r²SCAN on r²SCAN+rVV10 geometries predicts that a Pt atom (bonded to 4 C, and to 4 Mo of the surface) of intact adsorbed Pt(MeCp)Me3 on clean (110) surface of molybdenum (coverage 0.89 × 10¹⁴ cm⁻²) (remark: partly dissociated, with a bond stretched by over 18%) has a Bader charge of Pt (ground state) of -0.02 e, a Bader charge of Pt (with the core hole, counting its charge) of 0.02 e and an adsorbate's gain of Bader electrons with the core hole (which overstates the charge transfer) of 0.77.

r²SCAN on r²SCAN+rVV10 geometries gives a surface Pt atom (bonded to 9 Pt, and to Zn of the adsorbate; level with the adsorbate-free surface's top heavy atom; one of 3 alike) beside the adsorbed product of the step ZnEt2 → ZnEt* + Et* on clean (111) surface of platinum (coverage 0.94 × 10¹⁴ cm⁻²) (remark: the program warned about the relaxation's electronic state; the product may have lower forms) a Bader charge of Pt (ground state) of -0.15 e and a Bader charge of Pt (with the core hole, counting its charge) of -0.08 e.

DFT (r2SCAN) predicts that an additional platinum atom in the amorphous Ru$_{72}$B$_{28}$ matrix (starting positions at the largest voids, after relaxation, mean over sites) (remark: a learned potential made the glass) has a Bader charge of Pt (at the easiest hop's saddle) of -0.54 e, a Bader volume of Pt (at the easiest hop's saddle) of 16.1 Å³, a magnetic moment of Pt (at the easiest hop's saddle) of 0 μB and a distance from Pt to its nearest atom (at the easiest hop's saddle) of 2.17 Å.

DFT (r2SCAN) gives an extra Pt atom in amorphous Al2O3 (charge -1, mean over cells' lowest sites) (remark: a learned potential made the glass) a Bader charge of Pt of -0.91 e and a net spin moment of 1 μB.

r²SCAN on r²SCAN+rVV10 geometries gives a Pt atom (bonded to 4 C, and to 4 W of the surface) of intact adsorbed Pt(MeCp)Me3 on clean (110) surface of tungsten (coverage 0.88 × 10¹⁴ cm⁻²) (remark: partly dissociated, with a bond stretched by over 18%; at best metastable, as a reacted form is lower) a Bader charge of Pt (ground state) of -0.12 e, a Bader charge of Pt (with the core hole, counting its charge) of -0.18 e and an adsorbate's gain of Bader electrons with the core hole (which overstates the charge transfer) of 0.91.